Computed values

| Compound | Case | Functional | Remark | Result |
|---|---|---|---|---|
| free-standing ZrO₂ slab (parent phase: antipolar orthorhombic Pbca, orientation: (010), cation layers: 6) | hkl in the 10.1 × 5.3 × 5.1 Å cell setting, NH-for-O substitution at 2 per 51 Å² on each face | r2SCAN+rVV10 | not checked against measurements; sensitive to the arrangement of H; the k-mesh can miss a band edge | ionisation energy (mean of both faces) 6.46 eV; electron affinity (mean of both faces) 3.09 eV; theoretical band gap (counting any surface states) 3.37 eV |
| polar o-phase (Pca21) HfO₂ (100) film with 6 layers of metal ions and vacuum on both sides | bulk P along [001], NH-substituted surfaces (2 O replaced per 25 Å² on each) | one-shot HSE06 on r2SCAN+rVV10 orbitals and geometries | not checked against measurements; sensitive to the arrangement of H; the k-mesh can miss a band edge | ionisation energy (mean of both faces) 6.01 eV; electron affinity (mean of both faces) 1.58 eV; theoretical band gap (counting any surface states) 4.44 eV |
| M-phase (P21/c) Hf₀.₅Zr₀.₅O₂ (1̄11) film with 5 layers of metal ions and vacuum on both sides | alternating Hf and Zr planes, 4 H₂O adsorbed per 44 Å² cell on each surface | r2SCAN+rVV10 | not checked against measurements; some molecules are loosely bound and turn easily; sensitive to the arrangement of H; the k-mesh can miss a band edge | ionisation energy (face with the higher vacuum level) 5.62 eV; ionisation energy (face with the lower vacuum level) 5.59 eV; electron affinity (face with the higher vacuum level) 1.24 eV; electron affinity (face with the lower vacuum level) 1.20 eV; theoretical band gap (counting any surface states) 4.38 eV |
| a free-standing (11-20) film of 5 cation layers cut from α (corundum, R-3c) Al2O3 | indexed on a 4.8 × 4.8 × 13.0 Å cell, bare | one-shot HSE06 on r2SCAN+rVV10 orbitals and geometries | not checked against measurements; the k-mesh can miss a band edge | ionisation energy (mean of both faces) 8.11 eV; electron affinity (mean of both faces) 3.07 eV; theoretical band gap (counting any surface states) 5.04 eV |
| (101̄0) slab in vacuum with 5 cation layers cleaved from bulk wurtzite GaN (space group P6_3mc) | unpassivated | r2SCAN+rVV10 | not checked against measurements; the k-mesh can miss a band edge | ionisation energy (mean of both faces) 5.91 eV; electron affinity (mean of both faces) 3.97 eV; theoretical band gap (counting any surface states) 1.94 eV |
| free-standing (01-11) film of 6 cation layers cut from hexagonal (P-3m1) La2O3 | indexing cell: 3.9 × 3.9 × 6.1 Å, adsorbates: none | r2SCAN+rVV10 | the same calculation in HSE06 missed its lab check; the k-mesh can miss a band edge | ionisation energy (from the bulk band edge, mean of both faces) 5.26 eV |
| (112̄0) slab in vacuum with 10 cation layers cleaved from bulk wurtzite ZnO (space group P6_3mc) | adsorbate density 3 H₂O/29 Å² on each face | r2SCAN+rVV10 | not checked against measurements; some molecules are loosely bound and turn easily; sensitive to the arrangement of H; the k-mesh can miss a band edge | ionisation energy (mean of both faces) 5.45 eV; electron affinity (mean of both faces) 3.87 eV; theoretical band gap (counting any surface states) 1.58 eV |
| 16-cation-layer free-standing (210) slab of NaCl-type MgO (Fm-3m) | unpassivated | r2SCAN+rVV10 | not checked against measurements; the k-mesh can miss a band edge | ionisation energy (mean of both faces) 5.60 eV; electron affinity (mean of both faces) 1.74 eV; theoretical band gap (counting any surface states) 3.86 eV |
| free-standing (110) film of 5 cation layers cut from zinc blende (F-43m) AlN | indexing cell: 4.4 × 4.4 × 4.4 Å, adsorbates: none | one-shot HSE06 on r2SCAN+rVV10 orbitals and geometries | this method missed its lab check; the k-mesh can miss a band edge | ionisation energy (from the bulk band edge, mean of both faces) 7.16 eV |
| substrate-free (2̄01) film of beta-Ga₂O₃ (C2/m) made up of 6 cationic layers | indexing cell: 12.2 × 3.0 × 5.8 Å, adsorbates: none | r2SCAN+rVV10 | the same calculation in HSE06 missed its lab check; the k-mesh can miss a band edge | ionisation energy (from the bulk band edge, mean of both faces) 8.32 eV |
| free-standing GeO₂ in the rutile structure (P42/mnm, (001) slab, thickness = 3 cation layers) | symmetry-restricted, without adsorbates | HSE06 on r2SCAN+rVV10 geometries | not checked against measurements; keeps its phase only while its symmetry is held; the k-mesh can miss a band edge | ionisation energy (mean of both faces) 8.03 eV; electron affinity (mean of both faces) 5.67 eV; theoretical band gap (counting any surface states) 2.36 eV |
| freestanding anatase (I41/amd) TiO₂ (110) slab with 10 cation layers | unpassivated | one-shot HSE06 on r2SCAN+rVV10 orbitals and geometries | not checked against measurements; the k-mesh can miss a band edge | ionisation energy (mean of both faces) 7.98 eV |